First-principles data

DFT (r2SCAN) run on Eu4ZrN4 (space group C2/c), (11-1) surface finished: surface energy = 0.70 J/m2
DFT (PBEsol) run on UCoGeH₂(112̄4) slab (space group P6₃/mmc) finished: surface energy = 1.78 J/m2
DFT (r2SCAN) run on Cu₇NiO₄(101̄1) slab (space group R3̄m) finished: surface energy = 0.81 J/m2
DFT (r2SCAN) run on NiTe(123̄2) slab (space group R3m), spin-unpolarized finished: surface energy = 0.55 J/m2
DFT (r2SCAN) run on Sr2NiO3 (space group P42/mmc), (110) surface, no spin finished: surface energy = 1.06 J/m2
DFT (r2SCAN) run on Mn₃FeCo₄(110) slab (space group P4/mmm) finished: surface energy = 2.50 J/m2
DFT (r2SCAN) run on LaY₃Hf₂Ta₂N₁₀(113) slab (space group Amm2) finished: surface energy = 1.43 J/m2
DFT (r2SCAN) run on Ni₃Pd₄(111) slab (space group C2/m) finished: surface energy = 1.77 J/m2
DFT (r2SCAN) run on BaTiN₂(102) slab (space group Pbca) finished: surface energy = 1.21 J/m2
r2SCAN+rVV10 run on BaBi₂O₄(401) slab (space group C2/m) finished: surface energy = 0.32 J/m2
DFT (r2SCAN) run on CaMgAlPN4 (space group I-4), (101) surface (remark: may be polar) finished: surface energy = 2.03 J/m2
DFT (r2SCAN) run on SrPdIn₂(112) slab (space group Cmcm) finished: surface energy = 0.78 J/m2